Computed values

optB88-vdW//rev-vdW-DF2 gives the H-transfer step from adsorbed CHCHCHC(CH)CHC to the Ru(0001) surface, CHCHCHC(CH)CHC* → CCHCHC(CH)CHC* + H* (remark: the same calculation in rev-vdW-DF2 missed its lab check) an energy barrier for the surface reaction from the adsorbed initial state of 0.27 eV.

rev-vdW-DF2 predicts that the Br-transfer step from adsorbed MoOBr2 to the Mo(110) surface, MoOBr2* → MoOBr* + Br* (remark: this method missed its lab check) has an energy barrier for the surface reaction from the adsorbed initial state of 0.12 eV.